Computed values

CoPt₂Al₄ [P2/m] | r2SCAN meta-GGA | density of states within about 0.4 eV of the Fermi level: 0.195 states/eV per atom | energy of mixing from Pt3Al4 and Co3Al4 in the R-3m structure: -10.28 meV/atom
Ca₃GeN₃ [R-3], neutral Ca-site vacancy, 28 atoms per supercell | HSE06 hybrid DFT | calculated widest gap near the Fermi level: 0.975 eV | calculated gap between filled and empty levels: 0.975 eV